| formula | symmetry | case | method | remark | result |
|---|---|---|---|---|---|
| wurtzite ZnO | P63mc | Pt on Zn's site, charge +1, spin 1/2, about Cs symmetry, nucleus: Pt with 5 O at 2.03 to 2.21 Å, part of the defect and with the most spin | r2SCAN on HSE06 geometries | transition-metal guests' couplings missed their lab check; much of the isotropic part may be the PAW potential's error; the orbital term is left out, and may be large; in a test radical the isotropic part was over 25% off the all-electron value | average of the three principal values of the ¹⁹⁵Pt hyperfine tensor 1656 MHz |
| diamond cubic silicon | Fd-3m, no. 227 | pair made of a substitutional boron dopant and a substitutional platinum dopant (B_Si–Pt_Si), charge 0, spin 1/2, about C3v symmetry, nucleus: Pt with 1 B at 2.16 Å and 3 Si at 2.38 Å, part of the defect, 2.16 Å from the atom with the most spin | DD-PBE0 on HSE06 geometries | transition-metal guests' couplings missed their lab check | average of the three principal values of the ¹⁹⁵Pt hyperfine tensor 1245 MHz; axial hyperfine parameter b for platinum-195 (defined by A∥ = a + 2b) 228 MHz |
| beta-silicon nitride | - | platinum replacing silicon (Pt_Si), charge +1, spin 1/2, about Cs symmetry, nucleus: Pt with 4 N at 1.84 to 2.00 Å, part of the defect and with the most spin | r2SCAN on HSE06 geometries | transition-metal guests' couplings missed their lab check; much of the isotropic part may be the PAW potential's error; the orbital term is left out, and may be large; in a test radical the isotropic part was over 25% off the all-electron value | average of the three principal values of the ¹⁹⁵Pt hyperfine tensor -616 MHz |
| α-quartz silicon dioxide | - | platinum at an interstitial site (Pt_i), charge -1, spin 1/2, about C1 symmetry, nucleus: Pt with 1 Si at 2.20 Å and 2 O at 2.34 to 2.35 Å, part of the defect and with the most spin | r2SCAN on HSE06 geometries | transition-metal guests' couplings missed their lab check; this charge is never the stable one; much of the isotropic part may be the PAW potential's error; the orbital term is left out, and may be large; in a test radical the isotropic part was over 25% off the all-electron value | average of the three principal values of the ¹⁹⁵Pt hyperfine tensor 14304 MHz |